Simulation summary

## alpha-aluminum(III) oxide (R$\bar{3}$c), vanadium substituting for Al
r2SCAN results
local magnetic moment on the V atom in charge state -1, within its PAW sphere: 2.62 μ_B